[PET-OMat-S (machine-learned potential)] La4GeP2Se (P-1): volume = 28.7 Å³ per atom
[MS1] monoclinic Hg3ZrSe2Br6 (P2_1/c) (remark: doubtful: it includes the strain energy of another functional's geometry): formation energy = -0.89 eV per atom
[MACE-MPA-0 (machine-learned potential)] Mn3Co (P-4m2): shear modulus (Hill average) = 103.0 GPa, Young's modulus (Hill average) = 246.0 GPa, highest zone-centre vibration of the computed cell = 206.7 cm⁻¹, Poisson's ratio (Hill average) = 0.194, longitudinal speed of sound in a polycrystal = 5.633 km/s, transverse speed of sound in a polycrystal = 3.469 km/s
[r²SCAN] tetragonal WRu4Ag3 (I4/mmm): density of states within about 0.2 eV of the Fermi level = 1.183 states/eV per atom, shear modulus (Hill average) = 80.96 GPa, Young's modulus (Hill average) = 214.9 GPa, elastic constant C11 = 301.7 GPa, elastic constant C12 = 154.8 GPa, elastic constant C13 = 176.3 GPa